{"compound": "In₂AlNP₂", "space_group": "P3m1", "system": "(11-20)-oriented surface, slab thickness = 7.7 Å", "method": "HSEsol", "computed band gap [eV]": 1.60}
{"compound": "SrCu₂S₂", "space_group": "I4/mmm", "system": "(101)-oriented surface, slab thickness = 10.7 Å", "method": "r²SCAN+D3(BJ)-ATM", "computed band gap [eV]": 1.03}
{"compound": "ZrSnSe₄", "space_group": "P2/m", "method": "r²SCAN+D3(BJ)+SOC", "computed band gap [eV]": 0.00}
{"compound": "LuGaO₃", "space_group": "R3c", "method": "GGA-PBE", "computed band gap [eV]": 3.10}